DFT results

We ran DFT (r2SCAN) on CsCl-type TiRu and found that its electron-phonon mass enhancement parameter λ is 0.130 and its electronic MFP λ_e (T = 300 K) is 36.98 nm.
We ran DFT-PBEsol on AuCd-type MoPt and found that its electron-phonon mass enhancement parameter λ is 0.508 and its electronic MFP λ_e (T = 300 K) is 5.444 nm.
When B2 MgAg (+2.4% biaxial strain in the (110) plane, other dimensions held) is calculated with DFT-PBEsol, the electron-phonon mass enhancement parameter λ is 0.275 and the electronic MFP λ_e (T = 300 K) is 21.69 nm.
When fluorite-type LuH2 (space group No. 225) is calculated with DFT (r2SCAN), the electron-phonon mass enhancement parameter λ is 0.334 and the electronic MFP λ_e (T = 300 K) is 10.03 nm.